transition-state theory on PBEsol with r2SCAN+rVV10's prefactor run on a single Pd adatom on W(100) (remark: the same calculation in r2SCAN+rVV10 missed its lab check on barriers) finished: rate per path of hopping in the second easiest direction (25 °C) = 0.0014 s⁻¹, rate per path of hopping in the second easiest direction (100 °C) = 1.5 s⁻¹, rate per path of hopping in the second easiest direction (250 °C) = 4500 s⁻¹, rate per path of hopping in the second easiest direction (400 °C) = 370000 s⁻¹
transition-state theory on PBEsol with r2SCAN+rVV10's prefactor run on single adsorbed gold atom on (110)-oriented copper strained 1.5% in biaxial tension (remark: not checked against measurements) finished: rate per path of hopping in the second easiest direction (25 °C) = 6.3e-09 s⁻¹, rate per path of hopping in the second easiest direction (100 °C) = 8.3e-05 s⁻¹, rate per path of hopping in the second easiest direction (250 °C) = 4.2 s⁻¹, rate per path of hopping in the second easiest direction (400 °C) = 1700 s⁻¹